Compound & Symmetry & Case & Functional & Result \\
\hline
tetragonal Mg4Pd3In intermetallic & P4/mmm, No. 123 & -2.4% uniaxial strain along [001] & rSCAN & density of states within about 0.2 eV of the Fermi level 0.323 states/eV per atom \\
AlB2-type zirconium boride & - & -1% uniaxial strain along [0001] & DFT-HSE06 & density of states within about 0.2 eV of the Fermi level 0.083 states/eV per atom; energy relative to the unstrained cell 1.368 meV/atom; uniaxial stress, positive in tension -4.358 GPa \\
tetragonal Sr2Zn7Al intermetallic & P-4m2, No. 115 & - & DFT-PBEsol & density of states within about 0.2 eV of the Fermi level 0.491 states/eV per atom \\
Hf2CoMg & F-43m & - & DFT (LDA) & density of states within about 0.2 eV of the Fermi level 1.474 states/eV per atom; mean Fermi velocity 1.501 10⁵ m/s; largest spin moment on one atom 0.000 μB; spin polarisation near the Fermi level 19.20 % \\